Simulation summary

We ran r²SCAN on ScNiBN (P4/nmm) and found that its mean atomic volume is 10.0 Å³ per atom.